Computed values

## cubic Y2O3 in Ia-3, no. 206, bismuth at the yttrium position (Bi_{Y}), charge -3, spin 1/2, on the Y site with 6 O at a mean 2.28 Å, about C1 symmetry, nucleus: Bi with 2 O at 2.36 to 2.41 Å, part of the defect and with the most spin
HSE06 results
remark: this charge is never the stable one; the isotropic part lacks core polarization
isotropic ²⁰⁹Bi hyperfine coupling a: -1365 MHz
anisotropic ²⁰⁹Bi hyperfine constant b (A∥ = a + 2b): 624 MHz